First-principles data

gas-phase reaction TiCp(NMe2)3 + HF → TiCpF(NMe2)2 + HNMe2 by ωB97M-V//PBE0-D3(BJ) (remark: not checked against measurements) → reaction enthalpy at 298 K -113.9 kJ/mol, Gibbs energy of reaction at 298 K and 1 bar -123 kJ/mol, Gibbs energy of reaction at 500 K and 1 bar -131 kJ/mol, Gibbs energy of reaction at 700 K and 1 bar -137 kJ/mol
dissociation step CH3NC(CH3)(O)NCH3(ad) → MeC(NMe)2(ad) + O(ad) on Ru(0001), Me-amd: N,N'-dimethylacetamidinate by optB88-vdW//rev-vdW-DF2 (remark: not checked against measurements) → reaction energy (each species adsorbed separately) -1.28 eV
an extra Cu atom in amorphous SiO2 of ordinary density, built by bond switching, charge 0, mean over cells' lowest sites by r²SCAN (remark: this method missed its lab check; the glass is a bond-switching model) → distance from Cu to its nearest atom 2.22 Å
Si, Ga–Li complex (Ga_Si–Li_i), in its lowest form at each charge by DD-r²SCAN → lowest principal value of the elastic dipole (positive if it expands the crystal) (charge 0) 5.0 eV, middle principal value of the elastic dipole (positive if it expands the crystal) (charge 0) 5.0 eV, highest principal value of the elastic dipole (positive if it expands the crystal) (charge 0) 5.6 eV